First-principles data

cubic diamond (carbon), Ge substitutional neighboring a Mg substitutional (Ge(C)–Mg(C)), charge -1, spin 1/2, about Cs symmetry, nucleus: Mg with 9 C at 1.81 to 2.22 Å and 1 Ge at 2.25 Å, part of the defect, 1.81 Å from the atom with the most spin; DD-PBE0 on HSE06 geometries; ²⁵Mg nuclear quadrupole coupling constant: -17.0 MHz; spin-up minus spin-down electron count in the atom's Voronoi cell: 0.022 electrons
magnesium oxide (MgO), Ni atom occupying a Mg lattice site (Ni(Mg)), charge -1, spin 1/2, about D2h symmetry, nucleus: Mg with 6 O at 2.05 to 2.11 Å, 4.2 Å from the atom with the most spin, mean of 2 alike; r2SCAN on HSE06 geometries; ²⁵Mg nuclear quadrupole coupling constant: -1.86 MHz; spin-up minus spin-down electron count in the atom's Voronoi cell: 0.003 electrons
4H-silicon carbide, Mg atom occupying a Si lattice site neighboring an O atom occupying a C lattice site (Mg(Si)–O(C)), 4H polytype, charge +1, spin 1/2, on the hexagonal site of C and the quasi-cubic site of Si, about C1 symmetry, nucleus: Mg with 3 C at 2.05 to 2.16 Å and 1 O at 2.09 Å, part of the defect, 2.16 Å from the atom with the most spin; r2SCAN on HSE06 geometries; ²⁵Mg nuclear quadrupole coupling constant: -16.3 MHz; spin-up minus spin-down electron count in the atom's Voronoi cell: 0.050 electrons